Computed values

r²SCAN gives LaPd₄CuGa₂ intermetallic in R-3m a nearest neighbours (Pd–Cu) of 2.52 Å, a nearest neighbours (Pd–Ga) of 2.57 Å and a nearest neighbours (La–Pd) of 3.10 Å.
r²SCAN+rVV10 gives copper manganese telluride (CuMnTe₂) in P-4m2 a nearest neighbours (Cu–Te) of 2.55 Å and a nearest neighbours (Mn–Te) of 2.67 Å.
r²SCAN+rVV10 gives radium strontium selenide (RaSrSe₂) in R-3m a nearest neighbours (Sr–Se) of 3.17 Å and a nearest neighbours (Ra–Se) of 3.36 Å.
r²SCAN gives LaY₄Au₅ intermetallic in P4/mmm a nearest neighbours (Y–Au) of 3.05 Å and a nearest neighbours (La–Au) of 3.30 Å.
r²SCAN predicts that calcium cobalt silicide (Ca₂Co₅Si₄) in Fmmm has a nearest neighbours (Co–Si) of 2.19 Å and a nearest neighbours (Ca–Si) of 3.08 Å.
r²SCAN+rVV10 gives potassium gallium chloride (K₄GaCl₅) in I4/m a nearest neighbours (Ga–Cl) of 3.04 Å and a nearest neighbours (K–Cl) of 3.08 Å.
r²SCAN+U+rVV10 predicts that sodium manganese plutonium chloride (NaMnPuCl₆) in P-31c has a nearest neighbours (Mn–Cl) of 2.54 Å, a nearest neighbours (Pu–Cl) of 2.72 Å and a nearest neighbours (Na–Cl) of 2.80 Å.
r²SCAN gives La₂Th intermetallic in I4/mmm a nearest neighbours (La–Th) of 3.55 Å.